hybrid DFT (HSE06) predicts that a neutral vacancy on the Fe sublattice (VFe) in trigonal Fe2 Hf1 O9 Sr3 (space group #164) (pure-element reservoirs, 45-atom supercell) (remark: doubtful: it includes the strain energy of another functional's geometry) has a formation energy of 9.35 eV.
DFT (r2SCAN) predicts that a neutral Ni-on-Al antisite defect (NiAl) (next to 9 Al and 3 Ni) in monoclinic Al2 Cu1 Ni1 (space group #8) (pure-element reservoirs, 36-atom supercell) has a formation energy of -0.31 eV.
DFT (r2SCAN) predicts that a neutral vacancy on the Mn sublattice (VMn) (next to 4 Ir and 4 Mn) in cubic Al1 Ir1 Mn2 (space group #216) (pure-element reservoirs, 32-atom supercell) (remark: doubtful: a reported test of magnetic order or of stability may not show what is said of it) has a formation energy of 0.93 eV.
DFT-PBEsol gives a neutral Fe-on-Co antisite defect (FeCo) in tetragonal Co2 Fe1 S4 (space group #141) (pure-element reservoirs, 28-atom supercell) a formation energy of 0.19 eV.